Calculated properties

DFT (r2SCAN) gives NdPdSn [P-62m, hexagonal] a Sn 5p PDOS per atom integrated over occupied states of 2.8 and a Sn 5p-band center vs. EF (occupied states) of -2.70 eV.